Calculated properties

SCAN run on Si3GeS4Se4 in Imm2 (remark: doubtful: it includes the strain energy of another functional's geometry) finished: ΔE_mix vs. Cmmm SiSSe and Cmmm GeSSe = 1.472 meV atom⁻¹
SOGGA run on SiGeS2Se2 in #74 (remark: doubtful: it includes the strain energy of another functional's geometry) finished: ΔE_mix vs. Cmmm SiSSe and Cmmm GeSSe = 0.284 meV atom⁻¹